Computed values

cubic RhPSe (space group P213), at 10 GPa by r²SCAN+rVV10 => volume 15.5 Å³ per atom
cubic SrAu4Sb (space group F-43m) by r²SCAN => volume 21.7 Å³ per atom
orthorhombic Zr4RuCu (space group Cmmm), -0.5% (100) biaxial strain by HISS => volume 19.1 Å³ per atom
monoclinic VF2Cl2 (space group P2/c), at 1.5 GPa by rVV10 => volume 17.6 Å³ per atom
tetragonal MgIrGa (space group I4mm) by HSE => volume 15.1 Å³ per atom
hexagonal Ca2SrI6 (space group P-62m) by r²SCAN => volume 36.8 Å³ per atom
trigonal MnNiPdS6 (space group P312) by r²SCAN+rVV10 (remark: not the ground state) => volume 17.8 Å³ per atom
rhombohedral BaSrHf2O6 (space group R3) by vdW-DF2 => volume 16.5 Å³ per atom